Simulation summary

r2SCAN run on Ba-Mg-Ag compound BaMg₄Ag₂ (space group P4₂/mnm, tetragonal) finished: unsigned quadrupole coupling constant (QCC) of Mg = 4.44 MHz, highest-frequency Mg NQR line = 1.29 MHz, electric field gradient (EFG) V_zz at silver nuclei = 9.32 ×10²¹ V/m², asymmetry parameter of the electric field gradient at Ag = 0.08